Simulation summary

O vacancy near the SiO$_2$/4H-SiC interface on the polar basal-plane faces, 0.7 Å into the amorphous SiO2 from interface 2, the C face, (000-1), of 4H-SiC against SiO2, at a site bonded to 1 C + 1 Si by HSE06 (remark: one site in one model) → net spin magnetic moment in charge state +1 1 μ_B, closest C···Si approach across the vacancy at charge state +1 3.46 Å, largest Hirshfeld atomic magnetic moment, on C, in charge state +1 0.59 μ_B